{"compound": "amorphous Al2O3 on amorphous InGaZnO4", "system": "Zn atom (bonded to 4 O at 1.87 to 2.16 Å; 2.3 Å from the defect's centre; 0.8 Å into the amorphous InGaZnO4 from the interface) at an O vacancy (charge +2; 0.2 Å into the amorphous InGaZnO4 from the interface) in a stack", "method": "PBEsol ΔSCF on HSE06 geometries", "remark": "atoms' shifts narrowly missed their lab check; one small model of the interface; includes a wider rearrangement of the stack", "Zn 2p binding energy shift relative to the average inside the defect-free amorphous InGaZnO4 [eV]": 0.51, "Zn 2p core-level shift in the initial-state approximation, relative to the average for atoms inside the amorphous InGaZnO4 in the absence of the defect [eV]": 0.43, "core-hole screening part of the zinc 2p XPS peak shift from the mean position inside the defect-free amorphous InGaZnO4 layer [eV]": 0.08}